DFT results

Q: What does r2SCAN+U give for Ca3ZnCoO6 [C2/c]?
A: The bulk modulus is 122 GPa.

Q: What does DFT (LDA) give for ThCu₅Sb₃ [#63] (compare: mixture)?
A: The calculated LDA band gap is 0.00 eV.

Q: What does r2SCAN+U+rVV10 give for Cu₄PtO₅ [#84]?
A: The shear modulus of elasticity is 36 GPa.

Task: estimate the DFT-r2SCAN result for VCoSb [F-43m].
Answer: calculated band-gap energy 0.00 eV

Task: estimate the DFT-r2SCAN result for RuOs₂O₆ [#136].
Answer: total magnetic moment per atom 0.02 μB/atom

Task: estimate the DFT-r2SCAN result for AlRuO₄ [#13] (remark: not an altermagnet).
Answer: spin polarisation of the current along its most favourable direction 0.00 %, max. AM spin splitting 0.00 eV and average altermagnetic (AM) splitting of opposite-spin bands 0.000 eV

Task: estimate the r2SCAN+rVV10 result for Fe3Zn3As4 [Pmc21].
Answer: ΔH_f -0.04 eV/atom

Q: What does r2SCAN+rVV10 give for ZnSn₂SiO₅ [#1]?
A: The ΔH_f is -1.98 eV/atom.

Q: What does DFT-r2SCAN give for Ru₃Au₅ [#63] (remark: the magnetic order is undecided)?
A: The total magnetic moment per atom is 0.00 μB/atom.

Q: What does r2SCAN+rVV10 give for Zn₂AlO₂(AsO₄) [#11]?
A: The ΔH_f is -1.94 eV/atom.

Q: What does DFT-r2SCAN give for a (100)-oriented surface of Na₂TeO₃ [#14]?
A: The E_vac − E_VBM is 4.95 eV.

Q: What does DFT-r2SCAN give for MnNb₁₁O₁₂ [#139]?
A: The ρ_calc is 7.07 g cm⁻³, the formation energy with respect to competing phases is 30 meV/atom, the cohesive energy (E_coh) is 6.68 eV/atom and the density of states at the Fermi level is 0.28 per eV per atom.

Task: estimate the PBEsol+DMFT at 600 K, paramagnetic result for NaV₆O₁₅ [#8] (double counting: following, bands: pbesol, kelvin: 600).
Answer: paramagnetic DMFT band gap 0.0 eV, m*/m_DFT from DMFT 1.39, Sommerfeld coefficient γ per formula unit from DMFT 15.6 mJ/(mol K²), largest long-lived local moment along one axis in paramagnetic DMFT 0.37 μ_B and largest equal-time local moment along one axis in DMFT 1.56 μ_B

Task: estimate the PBEsol+DMFT at 600 K with a fixed double counting result for TiCoPd₂ [#123] (double counting: fixed, bands: pbesol, kelvin: 600).
Answer: share of the density of states projected onto magnetic ions at the poorer gap edge in dynamical mean-field theory (0 if there is no gap or a wide band sets it) 0.00 %

Task: estimate the r2SCAN+rVV10 result for Mn₂InCrS₆ [#12].
Answer: volume per atom 19.3 Å^3/atom

Q: What does DFT-r2SCAN give for Fe4Be23B4 [R-3m] (remark: the magnetic order is undecided)?
A: The maximum local moment m_max is 1.43 μ_B, the magnetisation μ_0M is 0.11 T, the magnitude of the spin polarization at the Fermi level is 2 % and the lowest energy among non-FM spin configurations, referenced to FM is 0.2 meV per magnetic atom.

Q: What does r2SCAN+rVV10 give for HfWO5 [P-1]?
A: The ρ_calc is 8.74 g cm⁻³, the formation energy with respect to competing phases is 25 meV/atom and the cohesive energy (E_coh) is 7.15 eV/atom.

Q: What does DFT-r2SCAN give for LaNi₂Pt₃ [#191]?
A: The shear modulus of elasticity is 79 GPa and the Young's modulus E is 207 GPa.

Task: estimate the r2SCAN+rVV10 result for MgScSbO₅ [#36].
Answer: ΔH_f -2.69 eV/atom

Q: What does PBE0 give for ordered Rb₀.₅Li₀.₅Cl [#152]?
A: The calculated minimum vertical gap between the valence and conduction bands is 7.26 eV, the ρ_calc is 2.28 g cm⁻³ and the formation energy with respect to competing phases is 0 meV/atom.

Q: What does r2SCAN+rVV10 give for IrV₂O₇ [#140]?
A: The ΔH_f is -1.79 eV/atom.

Task: estimate the DFT-r2SCAN result for Sr₃IrO₅ [#54].
Answer: calculated band-gap energy 0.11 eV

Task: estimate the DFT-r2SCAN result for BaTa₃Zn₅ [#164].
Answer: total magnetic moment per atom 0.00 μB/atom

Q: What does DFT-HSE06 give for BeSiN₂ [#115]?
A: The bulk modulus K at the HSE06 level is 251 GPa, the shear modulus (HSE06) is 193 GPa and the modulus of elasticity (HSE06) is 462 GPa.

Q: What does r2SCAN+U give for Ni3HfO5 [Pc]?
A: The ΔH_f is -2.09 eV/atom.

Q: What does DFT-r2SCAN give for Y3TiPd4Sb4 [P-43m]?
A: The ρ_calc is 7.45 g cm⁻³, the formation energy with respect to competing phases is 45 meV/atom, the cohesive energy (E_coh) is 4.68 eV/atom and the density of states at the Fermi level is 0.33 per eV per atom.

Task: estimate the DFT-r2SCAN result for CoTi₂WN₅ [#67].
Answer: ΔH_f -0.81 eV/atom

Q: What does DFT-PBEsol give for Ni3RuSb3 [P21]?
A: The total magnetic moment per atom is 0.00 μB/atom.

Q: What does r2SCAN+rVV10 give for Cs8AuTl3In5Ga3 [R3c]?
A: The total magnetic moment per atom is 0.00 μB/atom.

Task: estimate the DFT-r2SCAN result for cryolite-type Na₃CuF₆ (remark: the magnetic order is undecided).
Answer: total magnetic moment per atom 0.20 μB/atom

Task: estimate the rev-vdW-DF2 result for K2NaI2 [P4/nmm].
Answer: volume per atom 44.4 Å^3/atom

Q: What does DFT-r2SCAN give for a (103)-oriented surface of BaAg₂Se₂ [#141]?
A: The surface energy per unit area is 0.39 J m⁻².